Simulation summary

Calculations on MnAgF6 (space group R-3) (fixed ReAgF6 cell) with DFT (PBEsol) yield a near-Fermi-level density of states (DOS, window half-width ≈ 0.2 eV) of 0.758 states/eV per atom, a spin polarisation of the electronic states near the Fermi level of 97.41 % and a highest spin moment of any atom of 2.405 Bohr magnetons.
Calculations on HfTaSnSe6 (space group P3m1) with rev-vdW-DF2 yield a mean atomic volume of 24.3 Å3/atom.
Calculations on AgInSeS (space group R3m) with DFT (r2SCAN) (remark: doubtful: the gap is so narrow that the bands may be crossed or inverted) yield a calculated direct band gap of 0.243 eV.
With GW (G0W0@r2SCAN), we obtain for C$_2$H$_3$AuClN (space group P2$_1$/m) (under 1 GPa) a calculated direct band gap of 5.588 eV.
With DFT (r2SCAN), we obtain for Cu$_2$HgGeS$_4$ (space group P1) a formation enthalpy of -0.30 eV per atom.
With DFT (PBEsol), we obtain for Li$_8$Sn (space group I4/mmm) a mean atomic volume of 19.0 Å3/atom.
With HSE12, we obtain for cobalt monosilicide (space group C2/m) a near-Fermi-level density of states (DOS, window half-width ≈ 0.2 eV) of 0.250 states/eV per atom.
With SevenNet-0 (machine-learned potential), we obtain for CdLaAu$_2$Zn$_2$ (space group P$\bar{3}$m1) (uniaxial [11$\bar{2}$0] strain of +1.5%) an E(ε) − E(0) of 0.772 meV atom⁻¹ and a tension-positive uniaxial stress of 0.781 GPa.